Ag6SnF12 in R-3; r2SCAN+rVV10 (remark: the magnetic order is undecided); maximum local magnetic moment: 0.22 μ_B; magnetic polarization J: 0.08 T; absolute spin polarisation at the Fermi level: 100 %; lowest energy among non-FM spin configurations, referenced to FM: 4 meV per magnetic atom
PtSi<sub>7</sub>O<sub>16</sub> in C2, monoclinic; DFT-r2SCAN (remark: the magnetic order is undecided); maximum local magnetic moment: 0.70 μ_B; magnetic polarization J: 0.06 T; lowest energy among non-FM spin configurations, referenced to FM: 0.0 meV per magnetic atom
rock salt MnO in Fm-3m, cubic; DFT-r2SCAN; maximum local magnetic moment: 4.17 μ_B; magnetic polarization J: 0.00 T; lowest energy among non-FM spin configurations, referenced to FM: -116.5 meV per magnetic atom [experimental value: ordered moment = 4.892 μB (for Mn, bulk)]
tetragonal spinel CoMn<sub>2</sub>O<sub>4</sub>; r2SCAN+U+rVV10 (remark: the magnetic order is undecided); maximum local magnetic moment: 3.32 μ_B; magnetic polarization J: 0.00 T; lowest energy among non-FM spin configurations, referenced to FM: -59 meV per magnetic atom [experimental value: CoMn2O4 (spinel): saturation moment per atom = 0.014 μB (4 K)]